{"compound": "CsHf3Te3", "space_group": "P6_3/m, hexagonal", "method": "r2SCAN+rVV10", "total magnetic moment per atom [μ_B/atom]": 0.0}
{"compound": "LaCu4P2", "space_group": "R-3m", "method": "LDA", "calculated band gap [eV]": 0.0}
{"compound": "HN4Sc2Ti2", "space_group": "Fd-3m, cubic", "method": "r²SCAN", "density ρ [g/cm^3]": 4.72, "cohesive energy per atom [eV per atom]": 5.95, "total DOS at the Fermi energy [per eV per atom]": 0.203}
{"compound": "Al4As5Ga", "space_group": "I-4, tetragonal", "method": "r2SCAN+rVV10", "E_form [eV per atom]": -0.6}